Computed values

bare Ta(110), O atom (bonded to C; one of 2 alike) of intact adsorbed Mo(CO)6, coverage 0.81 per nm² by RPBE ΔSCF on r2SCAN+rVV10 geometries (remark: not checked against measurements; a charge-transfer final state, so the main line may lie higher) => O 1s XPS chemical shift (work function of the adsorbate-free surface added) from O bound to C in gas-phase molybdenum hexacarbonyl -2.65 eV
bare Si0.5Ge0.5(100), with buckled dimers (p(2×2)), O atom (in OH; bonded to H, and to Si and Ge of the surface) of reacted H2O2 (split into OH (on Ge and Si) and OH (on Si)), coverage 0.82 per nm² by r2SCAN ΔSCF on r2SCAN+rVV10 geometries (remark: not checked against measurements; one random arrangement of the alloy; other products may be lower) => shift in oxygen 1s binding energy from that of oxygen bonded to hydrogen and oxygen in H2O2 vapor -2.75 eV, initial-state contribution to the O 1s core-level shift relative to O bonded to H and O in gaseous H2O2 0.53 eV, final-state term of the O 1s core-level binding energy shift relative to the free H2O2 molecule, O bonded to H and O -3.28 eV
SiO2 on 3C-SiC(001), O atom (bonded to 2 Si at 1.61 Å with an angle of 139°; 5.4 Å into the amorphous SiO2 from the interface) in a stack by r2SCAN ΔSCF on HSE06 geometries (remark: atoms' shifts narrowly missed their lab check; one small model of the interface) => O 1s XPS peak shift towards higher binding energy from the average position inside the amorphous SiO2 -0.15 eV
amorphous Al2O3/amorphous InGaZnO4 heterostructure, O atom (bonded to 1 H at 1.00 Å and 3 Ga at 1.95 to 2.12 Å; bonded to the added H; 4.1 Å into the amorphous InGaZnO4 from the interface) at N on O's site with added H (charge +6; 3.7 Å into the amorphous InGaZnO4 from the interface) in a stack by r2SCAN ΔSCF on HSE06 geometries (remark: atoms' shifts narrowly missed their lab check; one small model of the interface; includes a wider rearrangement of the stack; an unsure alignment; atoms move off their sites) => O 1s chemical shift relative to the same atom in the absence of the defect 2.95 eV
amorphous HfO2/amorphous InGaZn4O7 heterostructure, O atom (bonded to 2 Zn at 1.92 to 2.12 Å and 1 In at 2.12 Å; 5.1 Å from the defect's centre; 2.5 Å into the amorphous InGaZn4O7 from the interface) at N on O's site with added H (charge 0; 6.8 Å into the amorphous InGaZn4O7 from the interface) in a stack by HSE06 ΔSCF (remark: atoms' shifts narrowly missed their lab check; one small model of the interface) => O 1s chemical shift relative to the same atom in the absence of the defect -0.01 eV
non-crystalline In-Ga oxide of metal composition In:Ga = 2:1, O atom (of a hydroxyl; neighbours In at 2.09 Å (which has 5 O), In at 2.14 Å (6 O), In at 2.55 Å (6 O); H at 0.992 Å; 0.99 Å from the defect) at interstitial H (charge +1; as a hydroxyl; nearest metals In at 2.5 Å, In at 2.5 Å, In at 2.8 Å, In at 3.0 Å and In at 3.1 Å) by r2SCAN ΔSCF (remark: a learned potential made the glass; without the cell's charged background, about 0.2 eV higher per unit of positive charge) => O 1s core-level shift (CLS) from the mean O binding energy in the pristine film 1.57 eV
SiO2/Si(111) (model 2), O atom (bonded to 2 Si at 1.61 to 1.66 Å with an angle of 140°; 3.8 Å from the defect's centre; at the interface) at a Si dangling bond (backed by three Si, a centre of the Pb family) (charge 0; spin moment 1 μB; 1.6 Å into the Si from the interface) in a stack by r2SCAN ΔSCF on HSE06 geometries (remark: atoms' shifts narrowly missed their lab check; one small model of the interface; the mean of any spin-split line) => O 1s chemical shift relative to the same atom in the absence of the defect -0.01 eV
amorphous Hf0.5Zr0.5O2/amorphous SiO2 heterostructure, O atom (bonded to 2 Zr at 2.04 to 2.12 Å and 1 Hf at 2.21 Å; 3.5 Å from the defect's centre; 1.3 Å into the amorphous Hf0.5Zr0.5O2 from the interface) at an O vacancy (charge +2; 2.7 Å into the amorphous Hf0.5Zr0.5O2 from the interface) in a stack by HSE06 ΔSCF (remark: atoms' shifts narrowly missed their lab check; one small model of the interface; includes a wider rearrangement of the stack; atoms move off their sites) => O 1s chemical shift relative to the same atom in the absence of the defect 1.31 eV
amorphous La2O3 on amorphous HfO2, O atom (bonded to 4 La at 2.30 to 3.02 Å; 2.8 Å from the defect's centre; 3.0 Å into the amorphous La2O3 from the interface) at an O vacancy (charge 0; 3.5 Å into the amorphous La2O3 from the interface) in a stack by r2SCAN ΔSCF on HSE06 geometries (remark: atoms' shifts narrowly missed their lab check; one small model of the interface; includes a wider rearrangement of the stack; atoms move off their sites; the atoms were relaxed in a higher electronic state) => O 1s binding energy shift relative to the average inside the defect-free amorphous La2O3 -0.07 eV
non-crystalline Ga-Zn oxide of metal composition Ga:Zn = 1:2, O atom (of those within 4 Å) whose 1s level changes most at an O vacancy holding one H (charge -1; with two electrons trapped on metals) by LAK ΔSCF on r2SCAN geometries (remark: not checked against measurements; a learned potential made the glass; without the cell's charged background, about 0.2 eV higher per unit of positive charge; some sites may ionize in a larger cell; some sites include a lasting rearrangement of the glass; most sites are probably less stable than at charge +1) => mean O 1s core-level binding-energy shift over 23 sites (relative to the O mean in the defect-free film) -0.36 eV, O 1s core-level binding energy shift relative to the O average in the defect-free film (minimum over 23 sites) -0.95 eV, highest of 23 site-resolved oxygen 1s binding-energy shifts, with the oxygen mean in the defect-free film taken as zero 0.23 eV, mean O 1s binding-energy shift of the 7 sites coordinated by 1 Ga and 2 Zn, referenced to the mean for O in the defect-free film -0.43 eV, mean O 1s binding-energy shift of the 6 sites coordinated by 1 Ga and 3 Zn, referenced to the mean for O in the defect-free film -0.21 eV, average O 1s binding energy shift of the 6 O atoms coordinated by 4 Zn, with respect to the O average in the defect-free film -0.42 eV
amorphous In-Ga-Zn-O (In:Ga:Zn = 1:3:6), O atom (neighbours Zn at 1.92 Å (which has 3 O), Zn at 1.99 Å (3 O), Zn at 2.01 Å (4 O), Zn at 2.09 Å (4 O); 2.86 Å from the defect) at an O vacancy holding one H (charge -1; as H on metal; the missing O was bonded to 1 Ga and 2 Zn; nearest metals Ga at 1.8 Å, Zn at 1.9 Å, Zn at 2.5 Å, Ga at 2.9 Å and Zn at 3.4 Å) by LAK ΔSCF on r2SCAN geometries (remark: not checked against measurements; a learned potential made the glass; it may ionize in a larger cell; metals trap two of the electrons, and in HSE06 such forms are almost never as stable as charge +1; without the cell's charged background, about 0.2 eV higher per unit of positive charge) => O 1s core-level shift (CLS) from the mean O binding energy in the pristine film -0.04 eV
surface-hydroxylated (0001) α-Al2O3 (areal density of bridging OH = 15.3 nm⁻²), O atom (in a molecule with no bond to the surface; bonded to H and C; donating an H bond to O) of intact adsorbed EtCOOH, θ = 0.73 nm⁻² by PBEsol ΔSCF on r2SCAN+rVV10 geometries (remark: not checked against measurements) => core-level O 1s binding-energy shift (relative to O bonded to H and C in gaseous EtCOOH) -2.52 eV
Al2O3 on a 4H-SiC(0001) substrate, O atom (bonded to 4 Al at 1.81 to 2.13 Å; 2.3 Å from the defect's centre; 5.0 Å into the amorphous Al2O3 from the interface at the Si face (0001) of 4H-SiC) at an O vacancy (charge 0; 5.3 Å into the amorphous Al2O3 from the interface at the C face (000-1) of 4H-SiC) in a stack by r2SCAN ΔSCF on HSE06 geometries (remark: atoms' shifts narrowly missed their lab check; one small model of the interface; not converged with the cell's size) => O 1s chemical shift relative to the same atom in the absence of the defect 0.12 eV
SiO2 on the polar faces of GaN, O atom (bonded to 2 Si at 1.60 to 1.64 Å with an angle of 157°; 2.2 Å from the defect's centre; 3.1 Å into the amorphous SiO2 from the interface at the Ga face (0001) of GaN) at an O vacancy (charge 0; 2.5 Å into the amorphous SiO2 from the interface at the Ga face (0001) of GaN) in a stack by PBEsol ΔSCF on HSE06 geometries (remark: atoms' shifts narrowly missed their lab check; one small model of the interface) => O 1s chemical shift relative to the same atom in the absence of the defect -0.14 eV, O 1s chemical shift due to initial-state effects, relative to the same atom in the defect-free system 0.06 eV, ΔE_B^final(O 1s), screening term only, vs. the same atom without the defect -0.20 eV
amorphous form of In2O3, O atom (neighbours In at 2.12 Å (which has 6 O), In at 2.14 Å (3 O), In at 2.15 Å (6 O); 2.67 Å from the defect) at an O vacancy holding two H (charge 0; as two H on metals; the missing O was bonded to 3 In; nearest metals In at 2.2 Å, In at 2.3 Å, In at 2.4 Å, In at 3.2 Å and In at 3.2 Å) by LAK ΔSCF on r2SCAN geometries (remark: not checked against measurements; a learned potential made the glass) => O 1s core-level shift (CLS) from the mean O binding energy in the pristine film -0.22 eV
non-crystalline In-Ga oxide of metal composition In:Ga = 1:2, O atom (of a hydroxyl; neighbours Ga at 1.88 Å (which has 4 O), In at 2.21 Å (5 O); H at 0.975 Å; 0.97 Å from the defect) at interstitial H (charge -1; as a hydroxyl; nearest metals Ga at 2.4 Å, Ga at 2.5 Å, Ga at 2.8 Å, In at 2.9 Å and In at 3.2 Å) by HSE06 ΔSCF on r2SCAN geometries (remark: a learned potential made the glass; metals trap two of the electrons, and in HSE06 such forms are almost never as stable as charge +1; includes a lasting rearrangement of the glass; without the cell's charged background, about 0.2 eV higher per unit of positive charge) => O 1s core-level shift (CLS) from the mean O binding energy in the pristine film 1.18 eV
non-crystalline Ga-Zn oxide of metal composition Ga:Zn = 2:1, O atom (neighbours Zn at 1.90 Å (which has 4 O), Zn at 1.92 Å (4 O), Zn at 2.02 Å (5 O), Zn at 2.16 Å (5 O); 3.2 Å from the defect) at interstitial H (charge -1; as H on metal; nearest metals Zn at 1.7 Å, Ga at 1.7 Å, Ga at 3.2 Å, Ga at 3.3 Å and Ga at 3.4 Å) by r2SCAN ΔSCF (remark: not checked against measurements; a learned potential made the glass; usually not the lowest form at this charge; includes a lasting rearrangement of the glass; without the cell's charged background, about 0.2 eV higher per unit of positive charge) => O 1s core-level shift (CLS) from the mean O binding energy in the pristine film -0.57 eV
amorphous In-Ga-Zn-O (In:Ga:Zn = 1:4:1), O atom (of a hydroxyl; neighbours Zn at 1.96 Å (which has 4 O), Ga at 2.12 Å (5 O), In at 2.52 Å (6 O); H at 0.961 Å; 0.96 Å from the defect) at interstitial H (charge -1; as a hydroxyl; nearest metals Ga at 2.4 Å, Zn at 2.4 Å, Ga at 2.5 Å, Ga at 2.5 Å and In at 2.8 Å) by HSE06 ΔSCF on r2SCAN geometries (remark: a learned potential made the glass; metals trap two of the electrons, and in HSE06 such forms are almost never as stable as charge +1; without the cell's charged background, about 0.2 eV higher per unit of positive charge) => O 1s core-level shift (CLS) from the mean O binding energy in the pristine film 0.37 eV
SiO2 on relaxed Si0.25Ge0.75(001), O atom (bonded to 2 Si at 1.61 to 1.63 Å with an angle of 136°; 3.4 Å from the defect's centre; 1.6 Å into the amorphous SiO2 from the interface) at a Ge dangling bond (backed by two Ge and one Si) (charge 0; spin moment 1 μB; 0.5 Å into the Si0.25Ge0.75 from the interface) in a stack by r2SCAN ΔSCF on HSE06 geometries (remark: atoms' shifts narrowly missed their lab check; one small model of the interface; the alloy is an ordered stand-in; the mean of any spin-split line) => O 1s binding energy shift relative to the average inside the defect-free amorphous SiO2 -0.85 eV
monoclinic zirconium(IV) oxide (space group P2_1/c), Hf–Nb defect pair (Hf_Zr–Nb_Zr), charge +1, atom: O with 1 Hf at 2.15 Å, 2 Zr at 2.18 to 2.27 Å and 1 Nb at 2.28 Å, 2.2 Å from the defect by HSE06 ΔSCF on r2SCAN geometries (remark: such values missed their lab check) => ΔE_B(O 1s) relative to the same site in the perfect lattice 0.15 eV, O 1s core-level shift with respect to the site-averaged pristine bulk value 0.40 eV
non-crystalline In-Ga oxide of metal composition In:Ga = 1:5, O atom (of a hydroxyl; neighbours Ga at 1.83 Å (which has 4 O); H at 0.983 Å; 0.98 Å from the defect) at interstitial H (charge -1; as a hydroxyl; nearest metals Ga at 2.3 Å, Ga at 2.5 Å, Ga at 2.6 Å, Ga at 2.7 Å and Ga at 2.7 Å) by r2SCAN ΔSCF (remark: a learned potential made the glass; metals trap two of the electrons, and in HSE06 such forms are almost never as stable as charge +1; includes a lasting rearrangement of the glass; without the cell's charged background, about 0.2 eV higher per unit of positive charge) => O 1s core-level shift (CLS) from the mean O binding energy in the pristine film 0.27 eV
non-crystalline Ga-Zn oxide of metal composition Ga:Zn = 5:1, O atom (of a hydroxyl; neighbours Ga at 2.01 Å (which has 4 O), Ga at 2.01 Å (3 O); H at 0.970 Å; 0.97 Å from the defect) at interstitial H (charge -1; as a hydroxyl; nearest metals Ga at 2.4 Å, Ga at 2.5 Å, Ga at 2.6 Å, Ga at 3.1 Å and Ga at 3.2 Å) by r2SCAN ΔSCF (remark: a learned potential made the glass; metals trap two of the electrons; includes a lasting rearrangement of the glass; without the cell's charged background, about 0.2 eV higher per unit of positive charge) => O 1s core-level shift (CLS) from the mean O binding energy in the pristine film 1.38 eV
amorphous In-Ga-Zn-O (In:Ga:Zn = 2:3:1), O atom (neighbours Ga at 1.83 Å (which has 4 O), In at 2.11 Å (5 O), In at 2.13 Å (4 O); 2.59 Å from the defect) at an O vacancy holding one H (charge +1; as H on metal; the missing O was bonded to 3 In; nearest metals In at 2.0 Å, In at 2.1 Å, In at 2.4 Å, Ga at 3.1 Å and Zn at 3.3 Å) by r2SCAN ΔSCF (remark: not checked against measurements; a learned potential made the glass; without the cell's charged background, about 0.2 eV higher per unit of positive charge) => O 1s core-level shift (CLS) from the mean O binding energy in the pristine film 0.00 eV
amorphous In-Ga-Zn-O (In:Ga:Zn = 3:1:1), O atom (neighbours Ga at 1.86 Å (which has 4 O), Ga at 2.09 Å (4 O), In at 2.17 Å (6 O), In at 2.33 Å (6 O); 2.36 Å from the defect) at an O vacancy (charge 0; the missing O was bonded to 1 In and 2 Ga; nearest metals In at 1.5 Å, Ga at 1.6 Å, Ga at 2.4 Å, Zn at 2.7 Å and In at 3.4 Å) by LAK ΔSCF on r2SCAN geometries (remark: not checked against measurements; a learned potential made the glass) => O 1s core-level shift (CLS) from the mean O binding energy in the pristine film 0.53 eV